Computed values

## V5Mo4Mn (P4/mmm, #123)
DFT-r2SCAN results
mean Bader basin volume (V): 11.0 Å³
mean Bader basin volume (Mo): 17.9 Å³
mean Bader basin volume (Mn): 15.1 Å³

## Y2SnTe (P4/mmm, #123)
r²SCAN+rVV10 results
calculated band gap: 0.00 eV